1. low-density amorphous InGaZnO4 (4.75 g/cm³), Zn atom (neighbours O at 1.93, 1.94 and 2.02 Å; H at 1.78 and 1.80 Å; nearest metal Zn at 2.83 Å; 1.78 Å from the defect) at an O vacancy holding two H (charge +1; as two H on metals; the missing O was bonded to 1 In and 3 Zn; nearest metals Zn at 1.8 Å, In at 2.0 Å, Zn at 2.1 Å, Zn at 3.0 Å and Zn at 3.1 Å): r2SCAN (remark: a learned potential made the glass; the structure isn't a minimum in HSE06; the isotropic part lacks core polarization; this form is never the stable one in HSE06) isotropic ⁶⁷Zn hyperfine coupling -53.6 MHz, principal ⁶⁷Zn hyperfine value (smallest in size) -36.9 MHz, principal ⁶⁷Zn hyperfine value (middle in size) -55.1 MHz, principal ⁶⁷Zn hyperfine value (largest in size) -68.7 MHz
2. amorphous Ga-Zn oxide (Ga:Zn = 1:5), Zn atom (neighbours O at 1.93, 1.98 and 2.00 Å; H at 1.68 Å; nearest metal Ga at 2.95 Å; 1.68 Å from the defect) at an O vacancy holding one H (charge 0; as H on metal; the missing O was bonded to 1 Ga and 3 Zn; nearest metals Ga at 1.6 Å, Zn at 2.0 Å, Zn at 2.1 Å, Zn at 2.8 Å and Ga at 3.2 Å): r2SCAN (remark: not checked against measurements; a learned potential made the glass; the isotropic part lacks core polarization; this form is never the stable one in HSE06) isotropic ⁶⁷Zn hyperfine coupling 83.4 MHz, principal ⁶⁷Zn hyperfine value (smallest in size) 76.7 MHz, principal ⁶⁷Zn hyperfine value (middle in size) 77.8 MHz, principal ⁶⁷Zn hyperfine value (largest in size) 95.5 MHz
3. amorphous gallium zinc oxide with an atomic Ga:Zn ratio of 1:2, Zn atom (neighbours O at 1.92, 1.99, 2.02 and 2.04 Å; H at 1.74 Å; nearest metal Zn at 2.82 Å; 1.74 Å from the defect) at interstitial H (charge 0; as H on metal; nearest metals Zn at 1.7 Å, Zn at 1.8 Å, Zn at 1.9 Å, Zn at 2.8 Å and Zn at 3.5 Å): r2SCAN (remark: a learned potential made the glass; the structure isn't a minimum in HSE06; the isotropic part lacks core polarization; this form is never the stable one in HSE06) isotropic ⁶⁷Zn hyperfine coupling -31.4 MHz, principal ⁶⁷Zn hyperfine value (smallest in size) -23.2 MHz, principal ⁶⁷Zn hyperfine value (middle in size) -27.1 MHz, principal ⁶⁷Zn hyperfine value (largest in size) -44.0 MHz
4. amorphous gallium zinc oxide with an atomic Ga:Zn ratio of 1:1, Zn atom (neighbours O at 1.88, 1.97 and 2.03 Å; nearest metal Ga at 2.74 Å; 1.54 Å from the defect) at an O vacancy (charge +1; the missing O was bonded to 2 Ga and 1 Zn; nearest metals Zn at 1.5 Å, Ga at 1.8 Å, Ga at 3.0 Å, Ga at 3.1 Å and Ga at 3.3 Å): LAK on r2SCAN geometries (remark: not checked against measurements; a learned potential made the glass; the isotropic part lacks core polarization; this form is never the stable one in HSE06) isotropic ⁶⁷Zn hyperfine coupling 155 MHz, principal ⁶⁷Zn hyperfine value (smallest in size) 145 MHz, principal ⁶⁷Zn hyperfine value (middle in size) 148 MHz, principal ⁶⁷Zn hyperfine value (largest in size) 173 MHz
5. amorphous In-Ga-Zn oxide (In:Ga:Zn = 1:3:6), Zn atom (neighbours O at 1.91, 2.04 and 2.08 Å; nearest metal Zn at 2.58 Å; 2.01 Å from the defect) with the most spin in its sphere at an O vacancy holding one H (charge 0; as H on metal; the missing O was bonded to 4 Zn; nearest metals Zn at 2.0 Å, Zn at 2.0 Å, Zn at 2.0 Å, Zn at 2.2 Å and Zn at 3.2 Å): HSE06 on r2SCAN geometries (remark: not checked against measurements; a learned potential made the glass; it may ionize in a larger cell; the isotropic part lacks core polarization; this form is never the stable one in HSE06) isotropic ⁶⁷Zn hyperfine coupling 430 MHz, principal ⁶⁷Zn hyperfine value (smallest in size) 418 MHz, principal ⁶⁷Zn hyperfine value (middle in size) 419 MHz, principal ⁶⁷Zn hyperfine value (largest in size) 453 MHz
6. amorphous In-Ga-Zn oxide (In:Ga:Zn = 1:1:4), Zn atom (neighbours O at 2.02, 2.02, 2.02 and 2.02 Å; nearest metal Zn at 2.83 Å; 4.18 Å from the defect) at interstitial H (charge 0; as H on metal; nearest metals Zn at 1.8 Å, Zn at 1.9 Å, Zn at 2.9 Å, Zn at 2.9 Å and Ga at 3.2 Å): LAK on r2SCAN geometries (remark: a learned potential made the glass; the isotropic part lacks core polarization; this form is never the stable one in HSE06) isotropic ⁶⁷Zn hyperfine coupling -5.0 MHz, principal ⁶⁷Zn hyperfine value (smallest in size) -4.6 MHz, principal ⁶⁷Zn hyperfine value (middle in size) -4.8 MHz, principal ⁶⁷Zn hyperfine value (largest in size) -5.7 MHz